First-principles data

r2SCAN gives ZrTi4N5 in I4/m a lowest Γ-point phonon frequency excluding acoustic modes (imaginary reported as negative) of 165.5 1/cm. MACE-MPA-0 (machine-learned potential) predicts that TiTaNbC3 in Imm2, #44 has a lowest Γ-point phonon frequency excluding acoustic modes (imaginary reported as negative) of 143.3 1/cm.